DFT results

Within r2SCAN+rVV10, the reaction Zr(NMe2)4 → C8H23N4Zr* + H* (by C-H scission; Zr(NMe2)4 = tetrakis(dimethylamido)zirconium) at a full inhibitor layer of butanethiol (bound by BuSH → C4H9* + S* + ½ H2; 2.7 per nm²) on bare W(110) (1.48 nm² cell) is found to have a q_Bader of the reacting W atom at the transition state of 0.32 e, a q_Bader of the reacting C atom at the transition state of 0.52 e and a q_Bader of the reacting H atom at the transition state of -0.26 e.